{"compound": "TaMoGeSi₃", "space_group": "Amm2", "method": "DFT-PBE", "electronic density of states near the Fermi level (within about 0.2 eV) [states/eV per atom]": 0.271}
{"compound": "AgTe₂Se", "space_group": "I4/mmm", "system": "uniaxial [001] strain of -3%", "method": "WC", "electronic density of states near the Fermi level (within about 0.2 eV) [states/eV per atom]": 0.524, "mean carrier speed at the Fermi energy [10⁵ m/s]": 7.235, "uniaxial stress (tension positive) [GPa]": -3.550}
{"compound": "AuBiS2", "space_group": "Amm2", "method": "DFT-PBEsol", "electronic density of states near the Fermi level (within about 0.2 eV) [states/eV per atom]": 0.209, "mean carrier speed at the Fermi energy [10⁵ m/s]": 8.115}
{"compound": "Si₇C", "space_group": "P4̄3m", "system": "biaxially strained by -1.6% in the (111) plane", "method": "DFT-PBEsol", "electronic density of states near the Fermi level (within about 0.2 eV) [states/eV per atom]": 0.075, "total energy per atom referenced to zero strain [meV/atom]": 6.998, "mean in-plane stress σ∥ (positive = tensile) [GPa]": -4.137}
{"compound": "HfWC₂", "space_group": "R3̄m", "method": "DFT-PBEsol", "electronic density of states near the Fermi level (within about 0.2 eV) [states/eV per atom]": 0.277, "mean carrier speed at the Fermi energy [10⁵ m/s]": 6.169}
{"compound": "In₂GaS₃", "space_group": "Immm", "system": "biaxially strained by -0.75% in the (001) plane", "method": "DFT-PBE", "electronic density of states near the Fermi level (within about 0.2 eV) [states/eV per atom]": 0.324, "total energy per atom referenced to zero strain [meV/atom]": 0.724, "mean in-plane stress σ∥ (positive = tensile) [GPa]": -0.663}
{"compound": "Sr₂TiNbO₆", "space_group": "P4/mmm", "system": "biaxially strained by -1.2% in the (110) plane", "method": "WC", "electronic density of states near the Fermi level (within about 0.2 eV) [states/eV per atom]": 0.204, "total energy per atom referenced to zero strain [meV/atom]": 4.828, "mean in-plane stress σ∥ (positive = tensile) [GPa]": -5.308}
{"compound": "Ti2WPtSi4", "space_group": "Pm", "system": "at 4 GPa", "method": "DFT (LDA)", "electronic density of states near the Fermi level (within about 0.2 eV) [states/eV per atom]": 0.436}
{"compound": "L12 Pt3Zn", "space_group": "Pm-3m", "method": "DFT-PBEsol", "electronic density of states near the Fermi level (within about 0.2 eV) [states/eV per atom]": 0.896}
{"compound": "CoRh", "space_group": "C2/m", "method": "DFT (LDA)", "electronic density of states near the Fermi level (within about 0.2 eV) [states/eV per atom]": 1.758, "mean carrier speed at the Fermi energy [10⁵ m/s]": 2.573, "spin polarization near the Fermi level [%]": 0.47, "maximum atom-resolved spin moment [Bohr magnetons]": 1.506}
{"compound": "Ag2I3", "space_group": "R-3c", "system": "at 4.5 GPa", "method": "DFT-PBEsol", "electronic density of states near the Fermi level (within about 0.2 eV) [states/eV per atom]": 0.842}
{"compound": "B2 LaMg", "space_group": "Pm-3m", "method": "DFT (LDA)", "electronic density of states near the Fermi level (within about 0.2 eV) [states/eV per atom]": 0.971, "mean carrier speed at the Fermi energy [10⁵ m/s]": 3.981}